Simulation summary

At the HSE06 level, interstitial vanadium (V, which isn't a vacancy) in zinc-blende SiGe (F-43m) (an ordered alloy, charge +1, spin 2, about Td symmetry) (remark: the ground state is unsure; a mean over unlike nuclei or directions) shows a total net spin on germanium atoms of 0.58 electrons, a total net spin on silicon atoms of 0.48 electrons and a total net spin on vanadium atoms of 2.94 electrons.
At the PBEsol on HSE06 geometries level, a substitutional manganese dopant in diamond-cubic germanium (experimental lattice constant, charge state -2, S = 5/2, approximately Td symmetry) shows a total net spin on germanium atoms of 0.86 electrons and a total net spin on manganese atoms of 4.14 electrons.
According to PBEsol on HSE06 geometries, Y on Ge's site in rutile GeO2 (P42/mnm) (charge 0, spin 1/2, about Cs symmetry) has a total net spin on germanium atoms of -0.03 electrons, a total net spin on oxygen atoms of 1.03 electrons and a total net spin on yttrium atoms of 0.00 electrons.